| formula | system | functional | mean width of the phonons, as a share of their frequency, at 300 K by the Boltzmann equation in HSE06 [%] | share of the lattice thermal conductivity that is tunnelling between modes at 300 K by the Boltzmann equation in HSE06 [%] |
|---|---|---|---|---|
| spinel MnSc₂S₄ | temperature: 300 | Boltzmann equation in the hybrid HSE06 | 1.27 | 3.86 |